DFT results

Formula & Space group & Theory & Result \\
\hline
Ca2Si3O8 & P21/c & DFT-r2SCAN & crystal density 2.83 g/cm³; ΔE vs. competing phases 48 meV per atom; E_coh per atom 6.32 eV/atom \\
TlBa2InO5 & Ima2 & DFT-r2SCAN & enthalpy of formation -2.1 eV/atom \\